{"formula": "Na3CuMn2Te4", "sg": "Cm, monoclinic", "xc": "r²SCAN", "largest altermagnetic band splitting [eV]": 0.25, "average AM spin splitting [eV]": 0.040, "E(lowest non-altermagnetic order) − E(lowest altermagnetic order) [meV per magnetic atom]": 0.8}
{"formula": "WBr2Cl", "sg": "Fddd", "xc": "r²SCAN+U", "largest altermagnetic band splitting [eV]": 0.20, "average AM spin splitting [eV]": 0.049, "E(lowest non-altermagnetic order) − E(lowest altermagnetic order) [meV per magnetic atom]": 5.1}